Computed values

| crystal | symmetry | system | method | CBM effective mass [m₀] |
|---|---|---|---|---|
| monoclinic C10H6O6 | C2/c, monoclinic | at 1.5 GPa | DFT-LDA | 2.87 |